Simulation summary

The band of the Si-O stretch of OH bonded to Si (3 modes per cell) at the reacting site before the step O-H* + SiMe3Cl → O-SiMe3* + HCl on OH-terminated amorphous SiO₂ (4.1 OH nm⁻²) (1.5 nm² supercell) was studied in PBEsol (remark: not checked against measurements; one small patch, and a learned potential made the glass; rough, from few k-points), where its in-plane infrared intensity I_x + I_y per cell equals 450 km/mol.

A surface Hf atom (bonded to 3 O and 4 F, and to O of the adsorbate; 2.7 Å below the adsorbate-free surface's top heavy atom) beside intact adsorbed N2O on non-crystalline HfO₂ carrying 6.7 fluorine atoms per nm² of surface (surface coverage 0.84 nm⁻²) was studied in r2SCAN on r2SCAN+rVV10 geometries (remark: one small patch, and a learned potential made the glass; the surface is metastable, as it has a lower form), where its Bader charge on Hf in the ground state equals 2.70 e and its Hf Bader charge (core-hole state, incl. hole charge) equals 2.87 e.